First-principles data

otherwise unpassivated InP(110) surface, reaction AsH2C(CH3)3(g) + CH3* → AsHC(CH3)3* + CH4(g) (exchange with a surface group; the molecule's H atom bonds to the surface group's C atom, and the rest of the molecule stays on the surface) at a surface In atom, H adsorbed on a neighbouring P atom, 1.47 nm² slab cell by r2SCAN+rVV10 => zero-point correction to the activation barrier (from the adsorbed state) -0.07 eV, zero-point correction to the transition-state energy (relative to the separated reactants) -0.06 eV, zero-point correction to the adsorption energy before reaction 0.01 eV, zero-point correction to the reaction energy (from the separated reactants to the separated products) 0.04 eV
Si(111), with one H on each top Si atom, etch step (*Si)GeCl3 + Cl(g) → *Si• + GeCl4(g) (Cl• breaking the last Ge-Si back bond, from the Ge side), 1.15 nm² cell by r2SCAN+rVV10 => zero-point correction to the activation barrier (from the adsorbed state) -0.01 eV
5-coordinated surface site of ScF3 (100), ligand transfer F* + BBr3 → Br* + BFBr2, which hands Br to a top Sc atom (originally bonded to 5 F), cell area 1.62 nm² by r2SCAN+rVV10 (remark: the saddle covers only a later part of the step) => zero-point correction to the activation barrier (from the adsorbed state) 0.00 eV, zero-point correction to the transition-state energy (relative to the separated reactants) 0.02 eV
ZnF2(110) slab with one more ZnF2 unit, ligand transfer F* + SiCl2(CH3)2 → Cl* + SiFCl(CH3)2, which hands Cl to the added Zn atom (originally bonded to 5 F), cell area 1.65 nm² by r2SCAN+rVV10 => zero-point correction to the activation barrier (from the adsorbed state) 0.01 eV, zero-point correction to the transition-state energy (relative to the separated reactants) 0.03 eV, zero-point correction to the adsorption energy before reaction 0.02 eV
hydroxylated monoclinic HfO2(001), with 7.6 bridging OH per nm², reaction O-H* + AlCl3 → O-AlCl2* + HCl (first ligand exchange), 1.06 nm² cell by r2SCAN+rVV10 => zero-point correction to the activation barrier (from the adsorbed state) -0.10 eV, zero-point correction to the transition-state energy (relative to the separated reactants) -0.07 eV, zero-point correction to the adsorption energy before reaction 0.03 eV, zero-point correction to the reaction energy (from the separated reactants to the separated products) -0.09 eV
otherwise H-covered 3C-SiC(001)-2×1, reaction H(g) + CH3* → CH2* + H2(g) (abstraction by a radical) at a surface Si atom, a neighbouring Si bears H, 1.52 nm² cell by r2SCAN+rVV10 (remark: the surface has already gained unpaired spins) => zero-point correction to the activation barrier (from the adsorbed state) -0.22 eV, zero-point correction to the adsorption energy before reaction 0.16 eV
hydroxylated rutile SnO2(110) with terminal OH at 4.7 nm⁻² and bridging OH at 4.7 nm⁻², reaction O-H* + O-Sn(OH)3* → (O)2Sn(OH)2* + H2O (condensation; following O-H* + SnCl4 → O-SnCl3* + HCl and then O-SnCl3* + H2O → O-SnCl2(OH)* + HCl and then O-SnCl2(OH)* + H2O → O-SnCl(OH)2* + HCl and then O-SnCl(OH)2* + H2O → O-Sn(OH)3* + HCl; the grafted Sn is bonded to one O and one OH of the surface), surface supercell of 1.29 nm² by r2SCAN+rVV10 (remark: sensitive to the slab's thickness) => zero-point correction to the activation barrier -0.08 eV, zero-point correction to the reaction energy (to the separated products) -0.11 eV
(0001)-oriented β-Si3N4 covered by NH2 and NH species at respective areal densities of 6.0 and 6.0 per nm², etch step (*N)2SiF2 + PF3(g) → (*N)SiF3 + *N(PF2) (PF3 breaking the Si-N back bond; once the site has reacted with 1 HF; the site also has a dative bond to *NH2), in-plane cell area of 1.50 nm² by r2SCAN+rVV10 (remark: other bonds change too) => zero-point correction to the activation barrier (from the adsorbed state) -0.01 eV, zero-point correction to the transition-state energy (relative to the separated reactants) 0.00 eV, zero-point correction to the reaction energy (from the separated reactants to the product) 0.02 eV
Ge(110) with a monolayer of H (one on each outermost Ge atom), etch step (*Ge)(*GeH)2GeH + HF(g) + H2O(g) → (*GeH)2GeHF + *GeH + H2O(g) (HF breaking the Ge-Ge back bond, with H2O as the proton's relay), in-plane cell area of 1.36 nm² by r2SCAN+rVV10 => zero-point correction to the activation barrier (from the adsorbed state) 0.00 eV, zero-point correction to the transition-state energy (relative to the separated reactants) 0.13 eV, zero-point correction to the co-adsorption energy of both molecules before reaction 0.13 eV, zero-point correction to the reaction energy (from the separated reactants to the separated products) 0.00 eV
Ge monolayer on Si(001)-(2×1), bare except at the reaction site, reaction AsH2* → AsH* + H* (decomposition of an adsorbed fragment; the group's H moves to a surface Ge atom that is two bonds from its site, and its As atom bonds to a surface Ge atom that is two bonds from its site) at the two atoms of one dimer (Ge-AsH2 and Ge-H), surface supercell of 2.36 nm² by r2SCAN+rVV10 (remark: a bare dimer is flat rather than buckled in some state; its electronic state is in doubt) => zero-point correction to the activation barrier -0.10 eV
hydroxylated β-Ga2O3(010), with 5.8 terminal OH and 5.8 bridging OH per nm², etch step *Ga + *OH + HBr(g) → *Ga-Br + H2O(g) (HBr turning OH into H2O), 1.37 nm² cell by r2SCAN+rVV10 (remark: the saddle covers only a later part of the step) => zero-point correction to the activation barrier (from the start of the path) 0.02 eV, zero-point correction to the transition-state energy (relative to the separated reactants) 0.14 eV
amorphous Si2N2O terminated with 1.7 NH2, 3.4 OH and 3.4 NH groups per nm², etch step (*O)Si(OH)3 + H2O(g) → *OH + Si(OH)4(g) (H2O breaking the last Si-O back bond; once the site has reacted with 2 H2O), at the Si atom initially coordinated to four O atoms at 1.62, 1.63, 1.63 and 1.68 Å, breaking the 1.68 Å bond, 1.18 nm² supercell by r2SCAN+rVV10 (remark: one patch of a glass that a learned potential made; one site of one small amorphous model; the surface is metastable, as it has a lower form) => zero-point correction to the activation barrier (from the adsorbed state) -0.08 eV, zero-point correction to the transition-state energy (relative to the separated reactants) 0.04 eV, zero-point correction to the adsorption energy before reaction 0.12 eV
pristine SrO-terminated (001) facet of SrTiO3 in its tetragonal phase, etch step SF6(g) → 2 F (each on 2 Sr) + SF4 (on 1 Sr), where the SF4 is held only through its F, with no bond from its S to the surface (SF6 breaking its S-F bond), cell area 1.21 nm² by r2SCAN+rVV10 => zero-point correction to the activation barrier (from the adsorbed state) -0.14 eV, zero-point correction to the transition-state energy (relative to the separated reactants) -0.14 eV, zero-point correction to the adsorption energy before reaction 0 eV, zero-point correction to the reaction energy (from the separated reactants to the product) -0.16 eV
amorphous SiO2 with 4.1 OH per nm², reaction O-H* + O-VCl3* → (O)2VCl2* + HCl (later ligand exchange; following O-H* + VCl4 → O-VCl3* + HCl; the grafted V is bonded to one O and one OH of the surface), 1.45 nm² cell by r2SCAN+rVV10 (remark: one patch of a glass that a learned potential made) => zero-point correction to the activation barrier -0.14 eV, zero-point correction to the reaction energy (to the separated products) -0.15 eV
Re(0001) with 1.0 O/nm² on the terrace, etch step *Re + *O → ReO(g) (the Re is an adatom, and takes O from the terrace), cell area 1.05 nm² by r2SCAN+rVV10 => zero-point correction to the activation barrier -0.04 eV
Al(111) clean surface, reaction WF5* → WF4* + F* (further dissociation; following WF6 → WF5* + F*; the grafted W is bonded to four Al of the surface), surface supercell of 1.10 nm² by r2SCAN+rVV10 (remark: the starting surface has a lower form) => zero-point correction to the activation barrier (from the start of the path) -0.02 eV
hydroxylated α-Al2O3(0001), with 15.3 bridging OH per nm², reaction O-H* + Mn(iPr-amd)2 → O-Mn(iPr-amd)* + HiPr-amd (first ligand exchange; iPr-amd = N,N'-diisopropylacetamidinato), 1.37 nm² cell by r2SCAN+rVV10 (remark: crowded by its periodic images) => zero-point correction to the activation barrier (from the adsorbed state) -0.11 eV, zero-point correction to the transition-state energy (relative to the separated reactants) -0.15 eV
bare bixbyite In2O3(111), ligand transfer O* + TaF5 → O-TaF4* + F*, which hands F to a top In atom (originally bonded to 5 O), 1.78 nm² cell by r2SCAN+rVV10 => zero-point correction to the activation barrier (from the adsorbed state) -0.01 eV, zero-point correction to the transition-state energy (relative to the separated reactants) 0.01 eV, zero-point correction to the adsorption energy before reaction 0.02 eV
hydroxylated anatase-phase TiO2 (001), terminal OH site density 4.7 per nm², reaction OH* + HCOOH → O2CH* + H2O (surface group's replacement), surface supercell of 1.28 nm² by r2SCAN+rVV10 (remark: the saddle covers only a later part of the step) => zero-point correction to the activation barrier (from the adsorbed state) -0.02 eV, zero-point correction to the transition-state energy (relative to the separated reactants) 0.02 eV
clean GaAs(110), reaction CBr4(g) → CBr3* + Br* (dissociative adsorption; CBr3 goes to the As atom and Br to the Ga atom) at two top atoms that face each other across a trough (bare Ga and bare As), 1.35 nm² cell by r2SCAN+rVV10 => zero-point correction to the activation barrier (from the adsorbed state) -0.03 eV, zero-point correction to the transition-state energy (relative to the separated reactants) -0.02 eV, zero-point correction to the adsorption energy before reaction 0.01 eV, zero-point correction to the reaction energy (from the separated reactants to the product) 0.01 eV
InGaZnO4 (amorphous, clean surface), etch step *GaF + HF(g) → *GaF-F + H (on 1 O), where F is shared with In (HF splitting its H-F bond; once the site has reacted with 1 HF), at a site with one Ga that starts bonded to O at 1.87, O at 1.89, O at 1.90, O at 1.94 and F at 2.20 Å, 1.16 nm² cell by r2SCAN+rVV10 (remark: one patch of a glass that a learned potential made; the reference surface relaxed to a lower form; the saddle covers only a later part of the step) => zero-point correction to the activation barrier (from the start of the path) 0.01 eV, zero-point correction to the transition-state energy (relative to the separated reactants) 0.10 eV
bare Pd(111), reaction H2 → H* + H* (dissociative adsorption), 1.05 nm² cell by r2SCAN+rVV10 (remark: r2SCAN+rVV10's magnetism here may be an artefact) => zero-point correction to the activation barrier (from the adsorbed state) -0.06 eV, zero-point correction to the transition-state energy (relative to the separated reactants) 0.02 eV, zero-point correction to the adsorption energy before reaction 0.08 eV, zero-point correction to the reaction energy (from the separated reactants to the product) 0.06 eV
α-AlF3(01-12) with one added AlF3 unit, ligand transfer F* + HI → I* + HF, which hands I to the added Al atom (originally bonded to 5 F), 1.92 nm² cell by r2SCAN+rVV10 => zero-point correction to the activation barrier (from the adsorbed state) -0.05 eV, zero-point correction to the transition-state energy (relative to the separated reactants) 0.00 eV, zero-point correction to the adsorption energy before reaction 0.06 eV, zero-point correction to the reaction energy (from the separated reactants to the separated products) 0.05 eV
adsorbate-free GaP(110), etch step *PH2 + *PH → *P + PH3(g) (PH3 forming from PH2 and a neighbouring PH; once the site has reacted with 3 HBr), in-plane cell area of 1.25 nm² by r2SCAN+rVV10 (remark: the initial surface may have a lower form) => zero-point correction to the activation barrier -0.14 eV
Ta(110) with 0.8 F per nm² on its terrace, etch step *TaF3 + *F → TaF4(g) (the Ta is an adatom, and takes F from the terrace), 1.23 nm² cell by r2SCAN+rVV10 (remark: its electronic state is in doubt) => zero-point correction to the activation barrier -0.01 eV
bare Co(0001), reaction Pt(MeCp)Me3 → Pt(MeCp)Me2* + Me* (dissociative adsorption), 0.84 nm² cell by r2SCAN+rVV10 => zero-point correction to the activation barrier (from the adsorbed state) -0.08 eV, zero-point correction to the transition-state energy (relative to the separated reactants) -0.11 eV, zero-point correction to the adsorption energy before reaction -0.02 eV, zero-point correction to the reaction energy (from the separated reactants to the product) -0.08 eV
clean (100) surface of TiN, reaction CoCp2 → Co(C5H5)* + C5H5* (dissociative adsorption), surface supercell of 1.16 nm² by r2SCAN+rVV10 (remark: its electronic state is in doubt) => zero-point correction to the activation barrier (from the adsorbed state) -0.04 eV, zero-point correction to the transition-state energy (relative to the separated reactants) -0.06 eV, zero-point correction to the adsorption energy before reaction -0.02 eV
AlN(10-10), with one OH on each top Al and one H on each top N, reaction O-H* + ZnEt2 → O-ZnEt* + C2H6 (first ligand exchange), 0.93 nm² cell by r2SCAN+rVV10 => zero-point correction to the activation barrier (from the adsorbed state) -0.12 eV, zero-point correction to the transition-state energy (relative to the separated reactants) -0.11 eV, zero-point correction to the adsorption energy before reaction 0.01 eV, zero-point correction to the reaction energy (from the separated reactants to the separated products) 0.01 eV
clean InN(000-1)-2×2 with In adatoms, reaction GaCl3(g) → GaCl2* + Cl* (dissociative adsorption; GaCl2 goes to the In adatom and Cl to the N rest atom) at an adatom and the nearest rest atom (bare In and bare N), 1.30 nm² cell by r2SCAN+rVV10 => zero-point correction to the activation barrier (from the adsorbed state) -0.04 eV, zero-point correction to the transition-state energy (relative to the separated reactants) -0.01 eV, zero-point correction to the adsorption energy before reaction 0.03 eV, zero-point correction to the reaction energy (from the separated reactants to the product) 0.02 eV
MgCl2 (10-14) surface, ligand transfer Cl* + HI → I* + HCl, which hands I to a top Mg atom (originally bonded to 5 Cl), cell area 1.56 nm² by r2SCAN+rVV10 (remark: the saddle may be that of another motion) => zero-point correction to the activation barrier (from the adsorbed state) 0.02 eV, zero-point correction to the transition-state energy (relative to the separated reactants) 0.04 eV
H-terminated Ge(001)-(2×1), reaction SiHCl3(g) + H* → SiHCl2* + HCl(g) (exchange with a surface group; the molecule's Si atom gives one of its own H atoms to the leaving group, and takes the surface's) at a surface Sn atom next to Ge, surface supercell of 2.56 nm² by r2SCAN+rVV10 => zero-point correction to the activation barrier (from an intermediate) -0.09 eV, zero-point correction to the transition-state energy (relative to the separated reactants) -0.04 eV, zero-point correction to the adsorption energy before reaction 0.01 eV, zero-point correction to the reaction energy (from the separated reactants to the separated products) -0.03 eV
NH2- and H-covered GaN(10-10), each outermost Ga bearing one NH2 and each outermost N one H, reaction N-H* + Ga(NMe2)3 → N-Ga(NMe2)2* + HNMe2 (first ligand exchange), surface supercell of 0.99 nm² by r2SCAN+rVV10 => zero-point correction to the activation barrier (from the adsorbed state) -0.12 eV, zero-point correction to the transition-state energy (relative to the separated reactants) -0.09 eV, zero-point correction to the adsorption energy before reaction 0.04 eV, zero-point correction to the reaction energy (from the separated reactants to the separated products) 0.04 eV